Simulation summary

ωB97M-V/C-PCM//B3LYP-D4 predicts that aqueous Si–N cleavage of the Si(OH)3-N(SiH3)2 cluster model of SiN_x with water as the reactant and HF as the promoter (3 extra explicit H2O, [etchant] = 1 M, associative pathway) (remark: this method missed its lab check; ωB97M-V's Si-N barriers are far below those from measured etch rates) has an overall free-energy barrier ΔG‡ (25 °C, largest climb from the reactants or any earlier minimum) of 80.2 kJ/mol and a log10(k_Eyring/s⁻¹) per bond at 25 °C with 1 mol/L etchant of -1.3.

rev-vdW-DF2 predicts that loss of one Cl atom from adsorbed SiHCl to the surface, forming SiH* and Cl*, on Si-terminated Mo3Si(110) (remark: not checked against measurements) has a reaction energy E_rxn, non-interacting separate adsorbates of 0.05 eV.

CCSD(T)//ωB97X-D3(BJ) predicts that the gas-phase dissociative electron attachment e⁻ + GeMe3 → GeMe2 + CH3⁻ (remark: not checked against measurements; a structure keeps a stray imaginary mode) has a thermochemical threshold E_th(0 K) of 2.00 eV.

DFT-r2SCAN gives a Ga atom (bonded to 4 O at 1.84 to 1.90 Å) in amorphous In-Ga-Zn-O (In:Ga:Zn = 1:4:1) (quenched, defect-free, sample ID 1) (remark: such values missed their lab check; a learned potential made the glass; the sign means little, as η is near 1) a ⁷¹Ga C_Q of -15.6 MHz and a quadrupolar asymmetry parameter η_Q of 0.90.

DFT-r2SCAN gives Ru substituting for W at the (112)[1-10] symmetric tilt grain boundary in C11b WSi2 (substituting on the most compressed W site, one solute atom per 0.82 nm²) (remark: not checked against measurements) an E_seg relative to a substitutional site in bulk WSi2 (negative if bound) of -0.47 eV.

DFT-r2SCAN predicts that an added Cu atom in a-As2Se3 (E_F = E_g/2 above the VBM) (remark: this method missed its lab check; a learned potential made the glass; no lower charge was tried; the guest binds to a flaw of the glass in some cells) has a thermodynamically stable charge state of -1 e.

DD-r²SCAN gives Zr_La in hexagonal La2O3 (global-minimum configuration found for each charge state) (remark: not checked against measurements) an E(+/−) - E_VBM of 5.34 eV, a shift per unit pressure of the (+1/-1) defect level measured from the valence band edge, E_T − E_V of 22 meV/GPa and a linear pressure coefficient of E_CBM − ε(+1/-1) of -19 meV/GPa.

RPBE//r²SCAN+rVV10 gives the reaction Si2H6(g) → SiH3* + SiH3* (dissociative adsorption) at the two atoms of one dimer (bare Si and bare Si) on otherwise hydrogen-covered Si0.75Ge0.25(001)-(2×1) surface, epitaxially strained to the Si lattice parameter (−1.0%) (surface cell area 2.36 nm²) (remark: not checked against measurements; one random arrangement of the alloy) an adsorption energy of the reactant before it reacts (negative values mean binding) of 0.16 eV and a ΔE_rxn from the separated reactants to the product of -1.85 eV.

optB88-vdW//rev-vdW-DF2 predicts that the reaction (MeCp)* → cyclo[C(CH2)CHCHCHCH]* + H* on Ir(111) (remark: the same calculation in rev-vdW-DF2 missed its lab check) has an E_TS − E_IS, with the adsorbed reactant as initial state of 0.61 eV.

DFT (LDA) predicts that polar o-phase ZrO2 with Ge replacing 6.25% of the cations plane by plane, in adjacent cation planes normal to its b axis (Zr30Ge2O64 supercell, zero stress) (remark: not checked against measurements) has an average ion-clamped dielectric constant ε_∞ of 5.43.

CCSD(T)//ωB97X-D3(BJ) gives the gas-phase DI channel e⁻ + InF2(NH2) → 2e⁻ + InF(NH2)⁺ + F (remark: not checked against measurements) a thermochemical threshold E_th(0 K) of 12.46 eV.

r²SCAN+rVV10 predicts that a 2-atom Ag cluster on the bare, p(2×2)-reconstructed Ge(100) surface with buckled dimers (most stable cluster geometry obtained, surface reaction not included) (remark: this method missed its lab check) has a formation energy per atom relative to the bulk metal of 0.62 eV and a cohesive energy per atom of the adsorbed cluster, including its bonding to the surface, vs. free atoms (positive = bound) of 2.55 eV.

DFT (LDA) gives Al0.75Sc0.25N in the flat-layer P6_3/mmc-type hexagonal structure (planarity imposed), cation sites 12.5% occupied by Ti and 4.17% vacant for charge neutrality (σ = 0, single SQS configuration, Al28Sc12Ti6N48) (remark: not checked against measurements) a total energy difference with respect to the wurtzite phase of -1.9 meV per formula unit.

ωB97M-V//ωB97X-D3(BJ) gives the formation of the GaBr⁺/H⁻ ion pair in electron collisions with free GaHBr molecules (remark: not checked against measurements) a thermochemical threshold E_th(0 K) of 9.78 eV.

r²SCAN+rVV10 predicts that a Pca2_1 HfO2 (111) slab in vacuum (8 cation layers) (c as the polar axis, uptake of 4 H2O per surface plus transfer of 1 H⁺ from the positive to the negative surface, cell area 45 Å²) (remark: not checked against measurements) has a cation interlayer relaxation Δd_7,8 vs. bulk (counted from the P+ surface) of -0.3 %.

HSE06 on r²SCAN geometries predicts that an In atom (bonded to 5 O; 3.44 Å from the defect) at an O vacancy (charge 0; the missing O was bonded to 1 In, 1 Ga and 1 Zn; nearest metals In at 1.4 Å, Zn at 1.9 Å, Zn at 2.7 Å, Ga at 3.1 Å and In at 3.4 Å) in amorphous In-Ga-Zn-O (In:Ga:Zn = 4:2:3) (remark: such values missed their lab check, which had only other elements; a learned potential made the glass) has a quadrupole coupling constant C_Q of ¹¹⁵In of 225 MHz.

r²SCAN on r²SCAN+rVV10 geometries gives the adsorbed product of the step O-H* + Sn(NMe2)4 → O-Sn(NMe2)3* + HNMe2 on hydroxylated α-cristobalite SiO2(101) (single silanols, 4.9 OH/nm²) (θ = 0.61 nm⁻²) (remark: the product may have lower forms) a vacuum-level shift upon adsorption (vs. the adsorbate-free surface) of -1.12 eV.

r²SCAN+rVV10 gives Hf(NEtMe)4 adsorbed on bare Si(100), with buckled dimers (p(2×2)) (intact molecule, surface coverage 0.42 nm^-2) a shortest interfacial Hf-Si bond, adsorbate Hf to substrate Si of 2.98 Å, a shortest interfacial N-Si bond, adsorbate N to substrate Si of 1.85 Å, a largest adsorption-induced change in Hf-N bond length of 0.362 Å, a largest adsorption-induced change in C-N bond length of 0.050 Å and a largest adsorption-induced change in C-H bond length of -0.014 Å.

r²SCAN+rVV10//rev-vdW-DF2 predicts that CN adsorbed on Si-terminated CoSi2(111) (remark: the same calculation in rev-vdW-DF2 missed its lab check) has a formation energy taking CH4(g), NH3(g) and H2(g) as reference states of 2.69 eV.

a collision-limit estimate on ωB97M-V//PBE0-D3(BJ) predicts that the gas-phase reaction Ge(iPr-fmd)2 → Ge(iPr-fmd) + iPr-fmd (iPr-fmd: N,N'-diisopropylformamidinato) (remark: not checked against measurements) has an upper-bound log10 k(p→∞) at 200 °C, with k in s⁻¹ of -11.9, an upper-bound log10 k(p→∞) at 300 °C, with k in s⁻¹ of -6.0 and an upper-bound log10 k(p→∞) at 400 °C, with k in s⁻¹ of -1.9.

transition-state theory on r²SCAN+rVV10 gives the reaction Ru(tmm)(CO)3 → C7H5O3Ru* + H* (by C-H scission; Ru(tmm)(CO)3 = tricarbonyl(trimethylenemethane)ruthenium) at a full inhibitor layer of aniline (bound by aniline → C6H6N* + ½ H2; 2.0 per nm²) on bare tungsten(110) (A = 1.48 nm², P = 10 Pa) (remark: not checked against measurements; no path to this product was searched; with estimated vibrations) a log10 of the rate constant of the reverse reaction in s⁻¹ at 250 °C of 1.5.

DFT-HSE06 predicts that interstitial H in amorphous In-Ga-Zn oxide (In:Ga:Zn = 10:1:1) (remark: a learned potential made the glass; not checked against measurements; the RPA puts such levels lower in energy; some of its traps are shallow in r2SCAN, and may ionise in a larger cell) has an inter-sample standard deviation of the +1/-1 thermodynamic charge transition level, between the lowest-energy sites of each charge state of 0.11 eV.

DFT-r2SCAN gives brittle cleavage along a (111) sheet of V solutes occupying Al lattice sites in Al in Fm-3m (1 V per 4 primitive in-plane unit cells (planar density 3.63 × 10¹⁴ cm⁻²), electrically neutral cell, cleaved between layers initially 2.30 Å apart, V on the relaxed fracture surface) a Bader charge on V of 0.36 e, a shortest V-Al interatomic distance of 2.709 Å, a V height above the topmost host atom of -0.16 Å and an atomic magnetic moment of vanadium of 1.84 Bohr magnetons.

r²SCAN + Boltzmann transport with a constant relaxation time predicts that NiAs-type ScTe (after r2SCAN structural relaxation) (remark: this method missed its lab check on Hall coefficients for a constant mean free path; without dispersion, so weakly bound layers or chains may lie too far apart; so anisotropic that a polycrystal's value can lie far from the mean) has an ordinary R_H (B ∥ a, B → 0, 295 K) of -1.51 ×10⁻¹⁰ m³/C, a normal Hall coefficient at 295 K in a weak magnetic field parallel to c (negative for n-type conduction) of 8.91 ×10⁻¹⁰ m³/C and a directionally averaged low-field Hall coefficient R_0 at T = 295 K of 1.97 ×10⁻¹⁰ m³/C.